W2Ni3Si (P63/mmc), (10-10) surface, 12.3 Å film by r2SCAN -> WF 4.8 eV
NbSSe, nanosheet by PBE -> WF 5.8 eV
tetragonal Sn2AuCu2Ag(100) slab (I4mm), 8.2 Å film by PBEsol -> WF 4.5 eV
Mg2ZnSi2 (P2/c), (001) surface, 10.0 Å film by PBE+D4 -> WF 3.6 eV